| Crystal | Method | Result |
|---|---|---|
| freestanding monolayer h-BN with W substituted at the N site | r2SCAN+rVV10 | stable charge state at midgap Fermi level 0.00 e |
| In on Sn's site beside a vacancy of S in free-standing monolayer 1T-SnS2 | dielectric-dependent range-separated hybrid r2SCAN | stable charge state at midgap Fermi level 1 e; highest stable charge state 1 e; lower limit of the stable charge-state range -1 e |